[hybrid DFT (HSE06)] InGaZnO4 (P2/m), P on O's site, with its cations ordered, on the O site with 3 In + 1 Zn neighbours at a mean 2.12 Å, net spin 0 μB at charge +7 and 1 μB at charge +6, in a metastable form at charge +7 (remark: it has rearranged away from the named sites; one charge is never the lowest (negative U); an unsure charge correction; one vibration describes it poorly; such barriers missed their lab check, and real ones can be far lower): classical hole capture barrier at charge +6 from the configuration coordinate diagram = 0.15 eV
[PBEsol ΔSCF on r2SCAN geometries] silicon (Si), S-N pair (S_Si–Nᵢ), charge +1, atom: S with 3 Si at 2.30 to 2.33 Å, part of the defect (remark: such values missed their lab check, which had only other elements; one k-point can split like atoms by about 0.3 eV; less sure, as charge may have moved towards the hole): S 2p core-level binding energy shift relative to substitutional S on the Si site in charge state 0 = 0.44 eV
[rev-vdW-DF2//r2SCAN+rVV10] bare monoclinic ZrO2(-111), reaction Zr* + TiF4(g) → [1 Ti in Zr's place]* + ZrF4(g) at a top Zr atom (originally bonded to 6 O), 1.33 nm² cell (remark: not checked against measurements): reaction energy for the conversion step = 0.69 eV
[one-shot HSE06 on r2SCAN+rVV10 orbitals and geometries] freestanding HfO₂ membrane with (111) faces and 8 cation layers, derived from the polar oIII polymorph (Pca2_1), polar axis c, with 4 H2O taken up on each face per 45 Å² cell (remark: not checked against measurements; includes the effect of the field from its faces' net charge): slab energy in excess of the bulk crystal and free H₂O at 0 K, divided by the total area of both surfaces = 0.010 J/m2, ΔE vs. bulk m-phase (P21/c) and free H₂O at 0 K = 73.7 meV per cation
[harmonic transition-state theory on RPBE//rev-vdW-DF2] elementary step Mo(N(CH₃)₂)4* → Mo(CH₃NCH₂)(N(CH₃)₂)3* + H* on the O-covered Mo(110) surface (11.4 O atoms nm⁻²), 1.75 nm² cell (remark: the layer has a lower arrangement that the search missed; any barrier to entering the layer is left out; may be too fast, as any rise to the separated fragments isn't counted): log10 γ (reaction probability per gas-phase collision with the surface, no blocking by the layer, 300 °C) = -17.9
[r2SCAN+rVV10] non-crystalline SiO₂ with free OH at an areal density of 1.4 nm⁻², etch step (*O)3Si(OH) + HF(g) + HF(g) → (*O)2SiF(OH) + *OH + HF(g) (HF breaking the Si-O back bond, with a second HF as the proton's relay), at the Si that starts bonded to O at 1.62, O at 1.63, O at 1.65 and O at 1.66 Å, whose 1.66 Å bond breaks, 1.45 nm² cell (remark: a lower adsorbed state, with the proton already passed, may exist; one patch of a glass that a learned potential made; one site of one small amorphous model; the surface is metastable, as it has a lower form): ΔZPE‡ (relative to the adsorbed state) = -0.05 eV, ΔE_ZPE (coadsorption of both molecules, before reaction) = 0.14 eV
[r2SCAN+rVV10//rev-vdW-DF2] reaction Ti(CH3NCH2)(N(CH3)2)2(Cp)* → Ti(N(CH3)2)2(Cp)* + CH3NCH2* on Si-terminated C54-TiSi2(111) (remark: the same calculation in rev-vdW-DF2 missed its lab check): transition-state energy relative to the adsorbed reactant = 1.62 eV
[transition-state theory on rev-vdW-DF2//r2SCAN+rVV10] bare ruthenium(0001), H2O adsorbed on a full inhibitor layer of ethanol (bound by EtOH → C2H5O* + ½ H2; 5.7 per nm²), 1.57 nm² cell, gas at 10 Pa (remark: r2SCAN+rVV10 missed its lab check on layers' densities and losses; includes a rearrangement of the surface): lg θeq for molecular adsorption at 250 °C, with no reactions considered = -8.3
[LDA on r2SCAN+rVV10 geometries] free-standing θ-Al₂O₃(010) slab (C2/m) with 3 cation layers, indexed on a 11.8 × 2.9 × 5.6 Å cell, bare (remark: not checked against measurements): energy of the crystal that it was cut from relative to the bulk α (corundum, R-3c) phase = 127.8 meV per cation
[PBEsol on r2SCAN geometries] Al-for-Ru substitution in amorphous Ru₅₀Zr₅₀, mean over sites (remark: not checked against measurements; a learned potential made the glass; some hops differ from the host atom's; sites were chosen for an easy hop of the host's atom): vacancy binding energy, Eb, with a neighbouring Ru vacancy (positive if attractive) = -0.23 eV
[B2GP-PLYP-D3(BJ)//ωB97X-D3(BJ)] homolytic cleavage of the Ge–H bond in gaseous GeH (remark: not checked against measurements; an atom's spin-orbit lowering may be too small): bond cleavage energy at 0 K = 2.74 eV
[RPBE//rev-vdW-DF2] cyclo[CCCCHCH] adsorbed on Sc/Si-terminated ScSi(010) (axes c < a < b) (remark: the same calculation in rev-vdW-DF2 missed its lab check): E_f (vs. CH₄(g), H₂(g)) = 7.36 eV
[CCSD(T)//ωB97X-D3(BJ)] dissociative electron ionisation of an isolated MoOBr₄ molecule giving neutral MoBr₄, O⁺ and 2 outgoing electrons (remark: not checked against measurements; some of this molecule's thresholds have a large triples correction): thermodynamic energy threshold E_thr at 0 K = 18.23 eV
[rev-vdW-DF2] bare Co(0001), ordered monolayer of the phosphonic acid C11H23O3P (R-PO(OH)2 → RPO3H* + ½ H2, R = undec-10-enyl), 4.76 molecules per nm², 1 per cell (remark: this kind of calculation missed its lab check; such tilts were far too large): inclination of the molecular tails to the surface normal = 18 °
[transition-state theory on r2SCAN+rVV10] bare copper(111), reaction benzaldehyde → C7H5O* + H* (by C-H scission), 0.88 nm² cell, gas at 10 Pa (remark: this method missed its lab check on sticking probabilities; assumes that the H is carried off): log10 of the net rate per site in s⁻¹ at 150 °C, for this reaction in the absence of competing ones = 1.5, log10 of the net rate per site in s⁻¹ at 250 °C, for this reaction in the absence of competing ones = 1.3, log10 of the net rate per site in s⁻¹ at 350 °C, for this reaction in the absence of competing ones = 1.2, log10 of the net rate per site in s⁻¹ at 450 °C, for this reaction in the absence of competing ones = 1.1
[ωB97M-V//ωB97X-D3(BJ)] gaseous MoBr(CO)⁺, cation of: bromo(carbonyl)molybdenum: spin multiplicity of the lowest electronic state = 5
[PBE0-D3(BJ)//ωB97X-D3(BJ)] the gas-phase ion-pair formation e⁻ + SiMe3(nBu) → SiMe2(nBu)⁺ + CH3⁻ + e⁻ (remark: not checked against measurements): thermodynamic energy threshold E_thr at 0 K = 9.61 eV
[r2SCAN+rVV10//rev-vdW-DF2] W(C₂H₄) adsorbed on the W(110) surface (remark: the same calculation in rev-vdW-DF2 missed its lab check): formation energy (reference species: W(s), CH₄(g), H₂(g)) = 1.93 eV
[DFT (LDA)] non-polar orthorhombic (Pbcn) HfO2 with In on 3.12% of the cation sites and Ta on 3.12% of the cation sites, stress-free, one quasi-random Hf30InTaO64 cell (remark: not checked against measurements): shortest axis of the pseudocubic unit cell = 4.877 Å, intermediate pseudocubic lattice constant = 5.148 Å, longest pseudocubic lattice constant = 5.650 Å
[rev-vdW-DF2] SiICH3 adsorbed on Si-terminated tetragonal WSi2(112): d_min(Si_ads-Si_surf) = 2.28 Å, nearest surface W distance from adsorbate Si = 2.58 Å, r(C–H) within the adsorbate = 1.10 Å, r(C–Si) within the adsorbate = 1.88 Å, r(Si–I) within the adsorbate = 2.53 Å
[detailed balance with unit sticking on rev-vdW-DF2] cyclo[CH₂CH₂CH₂CHCH] on Ni-terminated δ-Ni₂Si(100) (axes b < a < c) (remark: this method missed its lab check on binding energies): log₁₀ of the desorption rate coefficient in s⁻¹ at 200 °C = 1.3, log₁₀ of the desorption rate coefficient in s⁻¹ at 300 °C = 4.1, log₁₀ of the desorption rate coefficient in s⁻¹ at 400 °C = 6.0
[HSE06-D3(BJ)//r2SCAN+rVV10 with a ωB97M-V cluster correction] SiC (4H polytype, (0001) surface, each top Si singly H-terminated), etch step (*C)3SiH + HF(g) → (*C)2SiHF + *CH (HF breaking the Si-C back bond), 0.98 nm² cell (remark: not checked against measurements; on the hexagonally stacked one of this polytype's two terraces): binding energy of the reactant to the surface (negative if bound) = -0.09 eV, energy of the product state with respect to the non-interacting reactants = 0.55 eV